DFT results

Formula  Symmetry  Method  Result
Sc4OSe5  C2/m  DFT-HSE06  calculated minimum vertical gap between the valence and conduction bands 1.38 eV
InRuSc2  Fm-3m  DFT-PBE  crystal density 6.58 g/cm³; decomposition energy (negative if stable) 140 meV per atom; energy of cohesion 4.76 eV/atom; electronic density of states at the Fermi level N(E_F) 0.57 per eV per atom